SiSSe, Bi substituting for Se in a sheet, 1 in 12 by LDA (remark: doubtful) → ΔE<sub>sub</sub> 2.2 eV